## KMg2BO3Br2 (R32, no. 155)
DFT-r2SCAN results
calculated band-gap energy: 5.08 eV

## BaPdGeSi2 (I4mm, no. 107)
LAK results
calculated band-gap energy: 0.00 eV

## ScAlSe2O6F2 (Pm, no. 6)
optB88-vdW results
electron effective mass m*: 1.65 m0

## Al3PAs2 (P3m1, no. 156)
DFT-PBEsol results
lowest Γ-point phonon frequency excluding acoustic modes (imaginary reported as negative): 65.01 cm^-1
κ_l,avg (300 K): 47.18 W m⁻¹ K⁻¹
lattice thermal conductivity perpendicular to the c axis at room temperature: 52.18 W m⁻¹ K⁻¹
lattice thermal conductivity in the c direction at room temperature: 37.18 W m⁻¹ K⁻¹
mean phonon thermal conductivity κ_ph at room temperature, excluding phonon-isotope scattering: 47.18 W m⁻¹ K⁻¹
mean clamped-ion dielectric constant: 9.116

## CaHf2Pt3 (P4/mmm, no. 123)
DFT-PBEsol results
lowest Γ-point phonon frequency excluding acoustic modes (imaginary reported as negative): 40.28 cm^-1

## PtAl4Si (P4/mmm, no. 123)
DFT-HSE06 results
volume per atom: 17.4 Å^3/atom

## Hf2NbC3 (P-3m1, no. 164)
DFT-HSE06 results
volume per atom: 12.0 Å^3/atom

## MnHgCl2 (C2/m, no. 12)
DFT-PBEsol results
lattice constant a: 6.152 Å
unit-cell edge length b: 3.569 Å
c lattice constant: 9.525 Å
ρ_calc: 5.308 g/cm3
average nearest-neighbor distance: 2.757 Å
conventional unit cell angle β: 102.5 °

## HgCdSeTe (I212121)
PET-OMAD-S (machine-learned potential) results
lowest Γ-point phonon frequency excluding acoustic modes (imaginary reported as negative): 18.58 cm^-1

## CdZn4S2Se3 (R3m)
DFT-r2SCAN results
directional harmonic mean hole mass ⟨1/m_h*⟩⁻¹: 0.322 m0

## Sc2Br4ICl (Cm, no. 8)
rVV10 results
ΔE_f: -2.01 eV/atom

## LuCuSn (P6_3/mmc, no. 194)
PET-OMAD-S (machine-learned potential) results
ΔE_f: -0.52 eV/atom

## Ag3AuC4N4S4 (Pm, no. 6)
DFT-HSE06 results
volume per atom: 22.3 Å^3/atom

## Mg7HgO8 (Cmmm, no. 65)
EV93 results
mean clamped-ion dielectric constant: 3.765
zero-frequency electronic refractive index (directional average): 1.940

## KBaP (F-43m)
PET-OMat-S (machine-learned potential) results
volume per atom: 37.8 Å^3/atom

## PdSe2 (Pa-3)
SevenNet-l3i5 (machine-learned potential) results
ΔE_f: -0.25 eV/atom

## HfNi6Ge (P-6m2, no. 187)
SCAN+rVV10 results
electronic density of states near the Fermi level (within about 0.2 eV): 0.471 states/eV per atom

## CaZnGe (P4/nmm, no. 129)
DFT-r2SCAN results
remark: doubtful
Drude plasma energy ħω_p averaged over directions: 2.238 eV
ω_p (basal plane): 2.705 eV
Drude plasma frequency for light polarized along c: 0.625 eV
out-of-plane (c-axis) ρλ product: 238.1 10⁻¹⁶ Ω m²

## Sr3CaS4 (Pm-3m, no. 221)
DFT-r2SCAN results
lattice constant a: 5.967 Å
ρ_calc: 3.371 g/cm3
average nearest-neighbor distance: 2.983 Å

## AlAs (aluminum arsenide), (001) in-plane biaxial strain of +0.75%
DD-RSH-CAM results
calculated lowest direct bandgap: 2.733 eV
experimental value: unstrained AlAs (zincblende, F-43m): smallest direct gap = 2.95 eV (300 K)

## SbTeSe (C2/m, no. 12)
DFT-r2SCAN results
remark: doubtful: the gap is so narrow that the bands may be inverted
electron effective mass m*: 0.20 m0

## Hf2SnS2Se4 (P3m1, no. 156)
PET-OMAD-S+D3(BJ) (machine-learned potential) results
elastic stiffness c44: 18.61 GPa
polycrystalline Poisson's ratio ν (Hill average): 0.229

## Mg5S2SeTe2 (R3m)
PBE0 results
calculated lowest direct bandgap: 3.042 eV

## CsNaAsH (P3m1, no. 156)
DFT (LDA) results
ΔE_f: -0.50 eV/atom

## Ag2CdHfS2Te2 (Fmm2, no. 42)
rev-vdW-DF2 results
ΔE_f: -0.54 eV/atom

## HfSiGe2O8 (Cmmm)
DFT-PBEsol results
volume per atom: 9.8 Å^3/atom

## CsGaPH (P3m1, no. 156)
evGW@r2SCAN results
calculated band-gap energy: 2.91 eV

## TlSbTeO6 (P312, no. 149)
DFT-HSE06 results
lattice constant a: 5.248 Å
c lattice constant: 6.408 Å
ρ_calc: 5.972 g/cm3
average nearest-neighbor distance: 2.049 Å

## Al2BNP2 (Cm)
r2SCAN+D4 results
remark: doubtful: it includes the strain energy of another functional's geometry
ΔE_f: -0.70 eV/atom

## ZrNbSe4 (P2/m, no. 10)
vdW-DF-cx results
electronic density of states near the Fermi level (within about 0.2 eV): 0.454 states/eV per atom

## Be2Zn3Se5 (R3m, no. 160)
TM results
calculated band-gap energy: 2.15 eV

## W2N (ditungsten nitride) (P6_3/mmc, no. 194), (0001) in-plane biaxial strain of +1.6%
DFT-PBEsol results
electronic density of states near the Fermi level (within about 0.2 eV): 0.689 states/eV per atom
E(ε) − E(0): 13.86 meV atom⁻¹
direction-averaged in-plane stress σ_ip (positive for tension): 11.22 GPa